Calculated properties

DFT-PBEsol run on As₄Ga₅Sb in Cm, -1.5% uniaxial strain parallel to [010] (remark: doubtful: the gap is so narrow that the bands may be crossed or inverted) finished: computed smallest direct gap = 0.074 eV
revPBE run on KNbS₃ in R3m finished: hole effective mass (harmonic mean over directions) = 0.725 m0
DFT-PBEsol run on Zn2InSc3O8 in R-3m finished: computed smallest direct gap = 2.983 eV
WC run on InCuAl2O4 in P-6m2 (remark: doubtful: it includes the strain energy of another functional's geometry) finished: E_f = -2.15 eV atom⁻¹
rSCAN run on BP₂Sb in P3m1 finished: computed bandgap = 0.00 eV
SevenNet-l3i5 (machine-learned potential) run on O₇Pb₃Sn₂ in I4/mmm finished: minimum optical phonon frequency ω_min at the Γ point (imaginary modes negative) = -92.65 cm^-1
DFT-r2SCAN run on IrNi₃Si₄ in Pm, -0.75% isotropic strain within the (010) plane finished: electronic density of states near the Fermi level (within about 0.2 eV) = 0.256 states/eV per atom, strain energy = 0.770 meV per atom, avg. in-plane stress (+ = tension) = -1.508 GPa
TPSS run on Ba2TiPbO6 in Amm2 finished: computed bandgap = 0.84 eV
DFT (LDA) run on In3Ga2P4As in R3m (remark: doubtful: it includes the strain energy of another functional's geometry) finished: E_f = -0.24 eV atom⁻¹
GLLB-SC run on PbZrO3 in Amm2, +2% biaxial strain in the (001) plane finished: conduction-band effective mass = 0.40 m0
DFT-PBEsol run on TaNb3C4 in Pmmm, +1.5% uniaxial strain along [001] finished: mean atomic volume = 11.1 Å^3/atom
DFT-PBE run on AlB3N3P in P-6m2 finished: conduction-band effective mass = 0.32 m0
DFT-r2SCAN run on Co₂O₃Zn in C2/m, FM spin arrangement finished: largest single-site spin moment (m_max) = 2.610 Bohr magnetons
PBE+D3(BJ) run on AgAsCl₄ in P1̄ finished: E_f = -0.44 eV atom⁻¹
PBEsol0 run on cubic BaTiO3 in Pm-3m finished: computed bandgap = 3.84 eV [experiment: band gap 3.41 eV (thermal gap from high-temperature equilibrium conductivity (above 600 C), conductivity minimum vs PO2)]
EAM (force field) run on hcp Mg in P63/mmc, +2% biaxial strain in the (0001) plane (remark: without LO-TO splitting) finished: highest optical phonon frequency at Γ = 323 cm^-1 [experiment: unstrained Mg (hcp, P63/mmc): highest zone-centre phonon 7.23 THz (290 K, Γ3+ mode, from force-constant fit to measured phonon data)]